Calculated properties

Task: estimate the HSE06@PBE result for BC2N [Pmm2] (+4.5% uniaxial strain along [010]).
Answer: theoretical direct band gap 2.486 eV

Task: estimate the PET-MAD-S 1.6 (machine-learned potential) result for In3GaTe4 [I422] (+1.5% biaxial strain in the (110) plane).
Answer: volume per atom 32.8 A^3/atom

Task: estimate the PBE result for double perovskite Ba2O6ScTa.
Answer: volume per atom 14.4 A^3/atom

Q: What does r²SCAN give for GeSiTaTi [Pmn2_1]?
A: The near-Fermi-level density of states (DOS, window half-width ≈ 0.2 eV) is 0.564 states/eV per atom.

Task: estimate the PBEsol result for MgS [P63mc] (+2% biaxial strain in the (0001) plane).
Answer: m_e* 0.25 m_0

Q: What does PBEsol give for Al2CoCu [P4/mmm] (remark: doubtful)?
A: The total magnetic moment per atom is 0.08 μB/atom.

Q: What does PBE+D3(BJ) give for ordered In0.4Ga0.4Al0.2P [R3m] (under an applied pressure of 0.5 GPa)?
A: The m_e* is 0.10 m_0.

Q: What does PBEsol give for B2 VRu [Pm-3m] (+2% biaxial strain in the (001) plane)?
A: The theoretical E_gap is 0.00 eV.
As measured, unstrained VRu (CsCl type, Pm-3m) has a band gap of 0 eV (a metal, no gap).

Task: estimate the PBEsol result for an atomically thin sheet of S3Sb2 (ε_biax = +0.75% in plane).
Answer: mean NN distance 2.503 angstrom, vertical height h between the lowest and highest atoms 4.899 angstrom, shortest Sb nearest-neighbour distance 2.427 angstrom and distance from antimony to the furthest atom in its first coordination sphere 2.895 angstrom

Task: estimate the r²SCAN result for CoCu2 [I4/mmm].
Answer: near-Fermi-level density of states (DOS, window half-width ≈ 0.2 eV) 0.623 states/eV per atom, avg. Fermi velocity v_F 4.258 10⁵ m/s, spin polarisation near the Fermi level -56.41 % and maximum site-projected spin moment 1.855 μ_B

Task: estimate the vdW-DF-cx result for γ-AlTi [P4/mmm].
Answer: near-Fermi-level density of states (DOS, window half-width ≈ 0.2 eV) 0.888 states/eV per atom and avg. Fermi velocity v_F 3.746 10⁵ m/s

Q: What does r²SCAN give for HfN5Nb2Zr2 [R3m] (+1.6% (0001) biaxial strain)?
A: The volume per atom is 11.6 A^3/atom.

Q: What does PBE give for ordered Ta0.5Nb0.5W [P2/m] (uniaxial [010] strain of +1.5%)?
A: The near-Fermi-level density of states (DOS, window half-width ≈ 0.2 eV) is 0.723 states/eV per atom, the strain energy per atom is 1.854 meV per atom and the uniaxial stress (+ tensile, − compressive) is 2.395 GPa.

Q: What does LDA give for HfSe4Sn [P-3m1] (under an applied pressure of 3 GPa)?
A: The theoretical E_gap is 0.00 eV.

Task: estimate the PET-OMat-S (machine-learned potential) result for FeO4P-II (biaxially strained by +2% in the (001) plane, cell otherwise fixed).
Answer: strain energy per atom 8.296 meV per atom and average in-plane normal stress (+ tensile, − compressive) 5.606 GPa

Q: What does WC give for CoNiPt2 [P3m1] (-3% (0001) biaxial strain)?
A: The total magnetic moment per atom is 0.77 μB/atom.